Computed values

Task: estimate the ωB97M-V/SMD//B3LYP-D4 result for the aqueous cleavage of the Ti-O bond of Ti(OH)3-OSi(OH)3 (a cluster model of a silicate of Ti) by HF2⁻ (3 further explicit waters, etchant at 1 mol/L, a path on which the metal first binds the new group) (remark: this method missed its lab check; the change with temperature is unreliable; the metal has fewer neighbors than in many solids, so may react far more easily than its film; the metal may hold too few waters; ωB97M-V's barriers on metals are below measured ones; forms with a further bridge, which can be much lower, were left out).
Answer: overall free-energy barrier ΔG‡ (80 °C, largest climb from the reactants or any earlier minimum) 35.7 kJ/mol and log10 of the Eyring rate constant per bond (s⁻¹) at 80 °C and 1 M etchant 7.6

Task: estimate the PBEsol on r2SCAN+rVV10 geometries result for a short-circuited Ru(0001)/ZrO2(001)/Ru(0001) capacitor with a polar Pca2_1 film (8 cation planes thick, hcp Ru strained to fit the film, abrupt single-domain model, polarization counted from cubic fluorite, polarized from bottom to top, with one O moved from the film's outermost layer into the electrode at the bottom interface, one per 80 Å², neutral cell) (remark: the same calculation in r2SCAN+rVV10 missed its lab check; the electrode is strained by up to 5.5%).
Answer: O transfer energy from the film into the electrode 3.78 eV

Q: What does r2SCAN ΔSCF on r2SCAN+rVV10 geometries give for a C atom (in a molecule with no bond to the surface; bonded to 3 H and Hf) of intact adsorbed Hf(MeCp)2Me(OMe) on β-Si3N4(0001) with 6.0 NH2 and 6.0 NH per nm² (coverage 0.67 per nm²) (remark: not checked against measurements)?
A: The core-level C 1s binding-energy shift (relative to C bonded to 3 H and Hf in gaseous Hf(MeCp)2Me(OMe)) is -0.92 eV, the initial-state part of the C 1s shift (relative to C bonded to 3 H and Hf in gaseous Hf(MeCp)2Me(OMe)) is -0.28 eV and the final-state (screening) part of the C 1s shift (relative to C bonded to 3 H and Hf in gaseous Hf(MeCp)2Me(OMe)) is -0.64 eV.

Q: What does r2SCAN on HSE06 geometries give for Ta replacing Ga in cubic GaAs (charge +1, spin 1/2, about D2d symmetry, nucleus: Ga with 4 As at 2.45 Å, 8.02 Å from the atom with the most spin, mean of 8 alike) (remark: the isotropic part lacks core polarization; in a test radical the isotropic part was over 25% off the all-electron value)?
A: The isotropic hyperfine parameter a(⁶⁹Ga) is 5.40 MHz and the ⁶⁹Ga anisotropic hyperfine parameter b (A∥ = a + 2b) is 0.27 MHz.

Task: estimate the DD-r2SCAN result for Ga on Si's site next to a vacancy of Ge in zinc-blende SiGe [F-43m] (an ordered alloy, net spin 1 μB at charge 0 and 2 μB at charge -1) (remark: the same atoms are lower as another defect; the spin is unsure).
Answer: configuration-coordinate difference ΔQ between the q = 0 and q = -1 equilibrium geometries 3.42 amu^½ Å and maximum displacement of any atom between the q = 0 and q = -1 geometries 0.22 Å

Q: What does DFT-LDA give for ZrO2 in the polar orthorhombic Pca2_1 phase ((011) film, +3% biaxial strain, homogeneous switching via Pbcm with O crossing the cation planes) (remark: the same calculation in r2SCAN+rVV10 missed its lab check; real films switch at far lower fields)?
A: The E_c,int from the path's maximum slope, forward direction is 13.5 MV/cm and the E_c (intrinsic, max. path slope, backward) is 13.5 MV/cm.

Task: estimate the r2SCAN+rVV10 on rescaled r2SCAN geometries result for interstitial B in Ti5Si3 [P63/mcm] (under 1 bar each of B2H6 and H2, if no compound forms) (remark: not checked against measurements; beyond the dilute limit, so only a formal value).
Answer: log10 of the equilibrium concentration of dissolved B in atoms per host atom at 100 °C 21.6, log10 of the equilibrium concentration of dissolved B in atoms per host atom at 400 °C 13.9 and log10 of the equilibrium concentration of dissolved B in atoms per host atom at 800 °C 10.5

Q: What does DFT (PBEsol) give for W substituting for Mo at the (114)[1-10] symmetric tilt grain boundary in C11b MoSi2 (one solute atom per 0.81 nm²) (remark: not checked against measurements; the fracture surfaces are metastable)?
A: The solute-induced change in the work of separation per solute atom in the Rice-Wang model, lowest-energy site on either fracture surface (negative = embrittling) is 0.03 eV.